- GaN, gold-for-gallium substitution, charge 0, spin 1, about Cs symmetry, nucleus: Au with 4 N at 2.12 to 2.20 Å, part of the defect and with the most spin: hybrid DFT (HSE06) (remark: transition-metal guests' couplings missed their lab check; the ground state is unsure; the orbital term is left out, and may be large) smallest-magnitude principal value of the ¹⁹⁷Au hyperfine tensor -97.3 MHz, ¹⁹⁷Au principal hyperfine coupling constant of intermediate magnitude -106 MHz, A(¹⁹⁷Au) principal value (largest in magnitude) -117 MHz, core-polarization contribution to the isotropic ¹⁹⁷Au hyperfine coupling -45.8 MHz